At the DFT-HSE06 level, NiO$_{3}$Pb (No. 148) (remark: doubtful: it relaxed to a cell whose proportions differ from the given one's by over 8%) shows a formation enthalpy of -0.87 eV per atom. At the vdW-DF-cx level, Na$_{2}$S$_{4}$SnTh (No. 10) (remark: doubtful: it includes the strain energy of another functional's geometry) shows a formation enthalpy of -1.45 eV per atom. At the DFT-PBEsol level, Nb$_{3}$W$_{2}$ (No. 139) shows a D(E) averaged from about 0.2 eV below to about 0.2 eV above E$_{F}$ of 0.784 states/eV per atom, a modulus of rigidity (Hill average) of 71.13 GPa, a modulus of elasticity (Hill average) of 193.7 GPa, an elastic stiffness constant C$_{11}$ of 376.3 GPa, an elastic stiffness constant C$_{12}$ of 159.3 GPa and an elastic stiffness constant C$_{13}$ of 164.9 GPa. At the DFT (LDA) level, LiScSe2 (P-3m1) (remark: doubtful: it includes the strain energy of another functional's geometry) shows a formation enthalpy of -1.63 eV per atom. At the DFT-r2SCAN level, Sr2PdPtH8 (C2/m) shows a highest Γ-point phonon frequency of the simulation cell of 2145 1/cm. At the DFT-r2SCAN level, Cd$_{6}$HgS$_{6}$Se (No. 160) (remark: without LO-TO splitting) shows an ω$_{max}$(Γ) of 294 1/cm. At the DFT-PBEsol level, CuNb$_{3}$Ru$_{4}$ (No. 139) (-3.6% biaxial strain in (001), no Poisson relaxation) shows a frequency of the lowest Γ-point optical mode (negative values denote imaginary frequencies) of 110.4 1/cm. According to GAM, CsNaS$_{2}$ (No. 44) has a computed minimum direct band gap of 1.539 eV.